Simulation summary

Cu₂InGaO₄ (space group No. 166) by r²SCAN+D3(BJ)-ATM => electron effective mass m* 0.53 m₀
carbon diselenide (CSe₂) (space group No. 136), pressure: 1.5 GPa by r²SCAN+D3(BJ) => volume per atom 26.1 Å3/atom
FeV₂Si₂ (space group No. 127) by r²SCAN => volume per atom 12.6 Å3/atom
Ni₃In (space group No. 194), +4.5% (0001) biaxial strain by CHGNet 0.3.0 (machine-learned potential) => total energy per atom referenced to zero strain 22.60 meV per atom, avg. in-plane stress (+ = tension) 5.246 GPa
monoclinic tungsten(VI) oxide (space group No. 14), +1.5% (010) biaxial strain by DD-RSH-CAM+SOC => calculated bandgap 3.21 eV [experiment: WO3 (P21/c): band gap = 2.6 eV (n-type)]
C₇H₈S (space group No. 4), +3.6% (010) biaxial strain by HSE06+D3(BJ) => calculated bandgap 4.70 eV
aluminum tetraoxycarbide (Al₄CO₄) (space group No. 36), +2.25% [010]/[100] shear strain by LAK => electron effective mass m* 0.40 m₀
Hf4ZrS9Se (space group P3m1) by SCAN => hole eff. mass (directional harmonic avg.) 0.320 m₀
Ag₄Cd₂SiGeSe₄Te₄ (space group No. 5) by mBEEF (remark: doubtful: it includes the strain energy of another functional's geometry) => E_form -0.31 eV/atom
TiPt₆Sn (space group No. 123) by HSE => E_form -0.79 eV/atom
Hf₂VAl (space group No. 123) by r²SCAN => volume per atom 18.5 Å3/atom
CFC-12 (CCl₂F₂) (space group No. 43), pressure: 2 GPa by HSE06+D3 => electron effective mass m* 2.29 m₀